Simulation summary

| compound | system | functional | remark | energetically most favorable coverage on a per-molecule basis (out of 2.73, 3.18 and 3.82) [molecules/nm²] |
|---|---|---|---|---|
| unfunctionalized ZrN(100) | ordered monolayer of the thiol C10H5F17S (R-SH → RS* + ½ H2, R = 1H,1H,2H,2H-perfluorodecyl) | optB88-vdW on rev-vdW-DF2 geometries | this kind of calculation missed its lab check | 2.73 |